DFT results

Crystal; Case; Theory; Remark; ¹⁷O quadrupole coupling constant (C_Q) [MHz]
amorphous InGaZnO4 of low density (5.24 g/cm³); "O atom (bonded to 2 Ga and 1 Zn; 3.86 Å from the defect) at an O vacancy holding two H (charge +2; as one H on metal and a hydroxyl; the missing O was bonded to 2 In and 2 Zn; nearest metals Zn at 1.9 Å, Zn at 2.0 Å, In at 2.3 Å, In at 2.7 Å and Ga at 3.5 Å)"; HSE06 on r²SCAN geometries; "such values missed their lab check; a learned potential made the glass"; 5.88